First-principles data

rutile (titanium dioxide), titanium-site vacancy (V(Ti)), charge -3, spin 1/2, about C1 symmetry, nucleus: Ti with 6 O at 1.75 to 2.14 Å, 1.98 Å from the atom with the most spin / DD-PBE0 on HSE06 geometries (remark: this charge is never the stable one) / isotropic ⁴⁷Ti hyperfine coupling a: 3.73 MHz / axial ⁴⁷Ti hyperfine coupling b (A∥ = a + 2b): 0.20 MHz / net spin on the atom (in its Voronoi cell): -0.025 electrons